Computed values

According to HSE06 on r2SCAN geometries, an O atom (bonded to 2 Ga and 2 Zn at 1.89 to 2.24 Å) in amorphous In-Ga-Zn oxide (In:Ga:Zn = 1:3:6) (defect-free, quenched sample 1) (remark: such values missed their lab check; a learned potential made the glass) has an oxygen-17 quadrupolar coupling C_Q of -2.20 MHz.